{"formula": "rhombohedral Ti5C4N", "sg": "No. 166", "case": "(10-11) face, terminated by half a layer of Ti, with N beneath and, on the other side, terminated by half a layer of Ti, with C, Ti, C, Ti, C, Ti and C beneath", "xc": "DFT (r2SCAN)", "average surface energy [J/m2]": 3.76, "mean surface stress (f_xx + f_yy)/2 (tension positive) [N/m]": -0.6}
{"formula": "tetragonal Co4Ga3Al", "sg": "No. 123", "case": "(100) face, terminated by half a layer of Co, with Ga3Al beneath", "xc": "DFT (r2SCAN)", "average surface energy [J/m2]": 2.33, "mean surface stress (f_xx + f_yy)/2 (tension positive) [N/m]": 2.1}
{"formula": "TaZn2", "sg": "P63/mmc", "case": "(10-10) surface, ending in 2 Zn over 2 Zn and Ta2Zn and, on the other side, ending in 2 Zn over Ta2Zn", "xc": "DFT (r2SCAN)", "average surface energy [J/m2]": 2.19, "mean surface stress (f_xx + f_yy)/2 (tension positive) [N/m]": 2.2}
{"formula": "cubic V6CoGa", "sg": "No. 200", "case": "(100) face, V2Ga-terminated, with V beneath and, on the other side, V-terminated, with V2Co beneath", "xc": "DFT (r2SCAN)", "average surface energy [J/m2]": 2.67, "mean surface stress (f_xx + f_yy)/2 (tension positive) [N/m]": 3.2}